Computed values

* Pd at the coincidence interface of Cu(111) with Al-terminated wurtzite AlN(0001), one solute atom per 0.72 nm², matched at 13:9 surface cells, rotated by 13.9°, AlN strained by -2.2% and -2.2%: DFT-PBEsol (remark: the same calculation in r2SCAN missed its lab check; an idealized interface, with no sites tried inside the AlN; the conductor would break within itself first) Rice-Wang strengthening energy per solute atom (positive = strengthening, negative = embrittling), solute remaining on the Cu surface 0.25 eV
* hafnium at the coincidence-lattice interface of copper (111) with the nitrogen-terminated (0001) face of WC-type TaN, interfacial solute density of one atom per 0.66 nm², 4:3 surface cells in coincidence at 30°, TaN side strained by -0.6% and -0.6%: DFT-PBEsol (remark: the same calculation in r2SCAN missed its lab check; an idealized interface, with no sites tried inside the TaN; may depend strongly on the coverage; the two sides sheared, so it depends on the coverage; the fracture surfaces are metastable) Rice-Wang strengthening energy per solute atom (positive = strengthening, negative = embrittling), solute remaining on the Cu surface 2.86 eV
* aqueous ligand substitution ([Ag(C2H2N3)(H2O)] + C2H2N3⁻ = [Ag(C2H2N3)2]⁻ + H2O), ligand, in any protonation state: 1,2,4-triazole: PBE0-D3(BJ)/SMD//B3LYP-D4 with no outer waters (remark: the same calculation in ωB97M-V/SMD missed its lab check; the method's mean absolute error on like measurements is 10.0 log units) log10 of the stability constant at 25 °C 10.8
* pristine (110) facet of Ta, ordered monolayer of the phosphonic acid C2H7O3P (R-PO(OH)2 → RPO3H* + ½ H2, R = ethyl), 4.35 molecules/nm², 1 per cell: r2SCAN+rVV10 on rev-vdW-DF2 geometries (remark: not checked against measurements) energy of reaction per attached molecule starting from the unfunctionalised substrate and the gas (negative if downhill) -3.38 eV, substrate workfunction (WF) before SAM deposition 5.01 eV
* amorphous SiO2 with an areal OH density of 4.1 groups/nm², reaction O-H* + O-TiI3* → (O)2TiI2* + HI (later ligand exchange; following O-H* + TiI4 → O-TiI3* + HI; the grafted Ti is bonded to one O and one OH of the surface), surface cell area 1.45 nm²: transition-state theory on HSE06-D3(BJ)//r2SCAN+rVV10 (remark: r2SCAN+rVV10 missed its lab check on barriers; one patch of a glass that a learned potential made) log10 of k in 1/s for the activated step at a temperature of 100 °C 5.9, log10 of k in 1/s for the activated step at a temperature of 200 °C 7.2, log10 of k in 1/s for the activated step at a temperature of 300 °C 8.0, log10 of k in 1/s for the activated step at a temperature of 400 °C 8.6
* Sb-doped 2H-MoS2 (P63/mmc) with 2.08% of S sites substituted (7.7×10²⁰ cm⁻³), non-SOC calculation, bulk layered phase, ordered array of charge-neutral dopants, undoped lattice constants from r2SCAN+rVV10: LAK on r2SCAN+rVV10 geometries (remark: not checked against measurements) Fermi level position below the valence band maximum of the undoped host at the same hole concentration with a jellium background 0.385 eV
* the gas-phase ion-pair formation e⁻ + Ni(MeCp)(OH) → Ni(OH)⁺ + MeCp⁻ + e⁻: CCSD(T)//ωB97X-D3(BJ) (remark: not checked against measurements) thermochemical threshold at 0 K 10.59 eV
* aqueous conversion of [Hg(C2HO4)(H2O)5]⁺ (octahedral, singlet, ligand bound by 1 carboxyl O, protonated at carboxyl O) to [Hg(C2HO4)(H2O)4]⁺ (trigonal bipyramidal, singlet, ligand bound by 1 carboxyl O, protonated at carboxyl O), balanced by liquid water; ligand, in any protonation state: oxalate: r2SCAN-D4/SMD//B3LYP-D4 with no outer waters (remark: not checked against measurements) standard Gibbs free energy change at 25 °C 13.0 kJ/mol
* *Ni(C2H4)Cl → *NiCl + *C2H4 on the Al-terminated (10-11) facet of Ni2Al3: harmonic transition-state theory on optB88-vdW//rev-vdW-DF2 (remark: the same calculation in rev-vdW-DF2 missed its lab check on barriers; a bond is so stretched that an adsorbate may be little more than its pieces; the barrier may be too low, as DFT didn't follow the whole path) lg(k_fwd/s⁻¹) at 200 °C 5.5, lg(k_fwd/s⁻¹) at 300 °C 6.8, lg(k_fwd/s⁻¹) at 400 °C 7.7
* 4H-SiC(0001)/Al2O3 interface structure, O atom (bonded to 1 C at 1.44 Å and 1 Al at 1.74 Å with an angle of 139°; 2.5 Å from the defect's centre; 0.5 Å into the amorphous Al2O3 from the interface at the C face (000-1) of 4H-SiC) at an O vacancy (charge -2; 1.8 Å into the amorphous Al2O3 from the interface at the C face (000-1) of 4H-SiC) in a stack: PBEsol ΔSCF on HSE06 geometries (remark: atoms' shifts narrowly missed their lab check; one small model of the interface) O 1s core-level shift relative to the same atom in the defect-free structure -0.71 eV, O 1s initial-state shift referenced to the same atom without the defect -0.61 eV, O 1s chemical shift due to final-state effects, relative to the same atom in the defect-free system -0.10 eV
* initially bare rutile GeO2(110), after replacing 0.9 O per nm² by S, surface unit cell of 1.07 nm²: HSE06//r2SCAN+rVV10 (remark: sensitive to the slab's thickness) vacuum level shift relative to the unmodified surface, referenced to the electrostatic potential deep in the slab 0.00 eV
* surface-hydroxylated m-ZrO2(-111) (4.5 OH_br/nm²), C atom (bonded to H, 2 C and Pt, and to Zr of the surface) of intact adsorbed Pt(MeCp)Me3, adsorbed at an areal density of 0.75/nm²: r2SCAN+rVV10 r(C-H) 1.08 Å, min. C-C bond distance 1.43 Å, largest bond length d(C–C) 1.44 Å, r(C-Pt) 2.33 Å, adsorbate–surface C–Zr bond length 2.87 Å, vertical offset Δz from the highest non-H atom of the pre-adsorption surface 1.2 Å
* Cl diffusion from a deeper to a shallower site at Al/Rh-terminated RhAl(110), chlorine at 1.3 atoms/nm², subsurface-to-surface, from the lowest-energy site 2.15–4.3 Å deep to the lowest-energy surface site: rev-vdW-DF2 (remark: not checked against measurements; the saddle leads to a state with a displaced host atom; not the effective barrier, as the route passes a lower minimum that would trap the atom) saddle-point energy relative to the initial site, ZPE not included 0.03 eV
* clean MgO(100) surface, intact adsorbed SiH3(NMe2), adsorbed at an areal density of 0.71/nm²: r2SCAN on r2SCAN+rVV10 geometries adsorbate-induced vacuum level shift relative to the adsorbate-free surface 0.21 eV
* reaction Ir(cod)(Cp)* → Ir(cyclo[CCH2CH2CHCHCH2CH2CH])(Cp)* + H* on Ir(111) precovered with 7.4 O per nm², 1.61 nm² cell, cod: 1,5-cyclooctadiene: harmonic transition-state theory on r2SCAN+rVV10//rev-vdW-DF2 (remark: the same calculation in rev-vdW-DF2 missed its lab check on clean surfaces' barriers; the barrier may be too high, as the path starts above the reactants' lowest state; may be too fast, as any rise to the separated fragments isn't counted) lg(k_fwd/s⁻¹) at 200 °C 0.9, lg(k_fwd/s⁻¹) at 300 °C 3.1, lg(k_fwd/s⁻¹) at 400 °C 4.7
* amorphous In-Ga-Zn oxide (In:Ga:Zn = 2:1:1), O atom (neighbours Zn at 1.96 Å (which has 4 O), In at 2.12 Å (6 O), In at 2.22 Å (6 O), In at 2.32 Å (5 O); 2.15 Å from the defect) at an O vacancy (charge 0; the missing O was bonded to 3 In and 1 Zn; nearest metals In at 1.8 Å, Zn at 2.1 Å, In at 2.3 Å, In at 2.3 Å and Ga at 3.3 Å), 1 eV broadening, energy scale calibrated to ZnO's measured peak: LAK with a full core hole on r2SCAN geometries (remark: not checked against measurements; a learned potential made the glass) oxygen K-edge photoabsorption cross section at peak 1 of 3 0.89 Mb, σ_abs at O K-edge peak 2 of 3 0.64 Mb, O K-edge XANES intensity at the top of peak 3 of 3 (as a cross section) 0.42 Mb
* product adduct in the gas-phase ligand-exchange reaction of SiCl3CH3 with Al(CH3)3 to give SiCl2(CH3)2 and Al(CH3)2Cl, 2S+1 = 1: PW6B95-D3(BJ)//ωB97X-D3(BJ) (remark: not checked against measurements) enthalpy at 298 K with respect to the infinitely separated reactants -131.7 kJ/mol
* near-interface hydrogen interstitial in HfO2/SiO2/strained Si0.75Ge0.25(001) (lattice-matched in plane to Si), 0.1 Å into the Si0.75Ge0.25 from interface 1, the upper (001) face of Si0.75Ge0.25 against SiO2, bonded to 1 Ge + 1 Si at charge +1, bonded to 1 Si at charge -1, Fermi level at the VBM of Si0.75Ge0.25, against H2 molecules: DFT-HSE06 (remark: one site in one model; not checked against measurements) formation energy (q = +1) 0.46 eV, formation energy (q = 0) 0.96 eV, formation energy (q = -1) 1.66 eV
* Pca2₁ ZrO2 with 6.25% Mg on cation sites, compensated by vacancies on 3.12% of O sites, (001) film, 0% biaxial strain, Zr30Mg2O62 SQS cell, homogeneous polarization switching via Pbcm with O crossing the cation planes: r2SCAN+rVV10 (remark: the polar phase is strongly distorted; includes an atom's hop to another site) mean anion displacement relative to the cations 0.808 Å, effective charge per anion over the polarization reversal path -2.00 e
* (111) superlattice composed of the perovskites CaTiO3 and CaHfO3, alternating 3 and 1 cation layers, zero-stress cell, space group P21/c, pseudocubic axes a ≤ b ≤ c, single domain, 0 K, constant strain: r2SCAN+rVV10 with PBEsol's Born charges and ε∞ (remark: this method missed its lab check; r2SCAN+rVV10 overestimates undoped CaTiO3's permittivity) out-of-plane εr between E = ±1 MV/cm 86.5, change in cross-plane polarization from 0 to 1 MV/cm 7.57 μC/cm², energy storage density at 1 MV/cm perpendicular to the layers 3.70 J/cm³
* amorphous In-Ga-Zn-O (In:Ga:Zn = 5:1:3), In atom (bonded to 5 O at 2.05 to 2.26 Å), quenched structure 5, no defects: HSE06 on r2SCAN geometries (remark: such values missed their lab check, which had only other elements; a learned potential made the glass) C_Q (e²qQ/h) of ¹¹⁵In 141 MHz
* amorphous ternary oxide containing indium and zinc in a mole ratio of 1 to 3, 14 O atoms (those within 4 Å of the defect) at an O vacancy (charge +2; the missing O was bonded to 3 In and 1 Zn; nearest metals In at 2.0 Å, Zn at 2.3 Å, In at 2.4 Å, In at 2.7 Å and In at 3.5 Å): DFT-r2SCAN (remark: not checked against measurements; a learned potential made the glass; includes a lasting rearrangement of the glass; without the cell's charged background, about 0.2 eV higher per unit of positive charge) average initial-state O 1s core-level binding energy shift relative to the same atoms in the defect-free structure 0.14 eV
* dysprosium-doped wurtzite GaN (4.17% of cation sites), σ = 0, Ga46Dy2N48 SQS (one configuration), lowest path found for P reversal of 48 f.u., no constraint on the path: HSE06 on r2SCAN+rVV10 geometries (remark: not checked against measurements) ΔEsw (switching barrier) 101.8 meV per formula unit
* amorphous ternary oxide containing indium and zinc in a mole ratio of 1 to 1, O atom (bonded to 1 In and 3 Zn; 3.24 Å from the defect) at an O vacancy (charge 0; the missing O was bonded to 1 In and 3 Zn; nearest metals In at 1.9 Å, Zn at 2.0 Å, Zn at 2.3 Å, Zn at 2.4 Å and In at 2.9 Å): LAK on r2SCAN geometries (remark: such values missed their lab check; a learned potential made the glass; it may ionize in a larger cell) nuclear quadrupole coupling constant C_Q of ¹⁷O 2.27 MHz